DFT results

formula  system  theory  remark  charge state stable for all Fermi levels in the Si band gap [e]
a regular Si-Si bond with added H and F near the interface of nitrided SiO2 on Si(001)  1.2 Å into the Si from interface 1  HISS  one site in one model; shallow levels aren't counted  0.00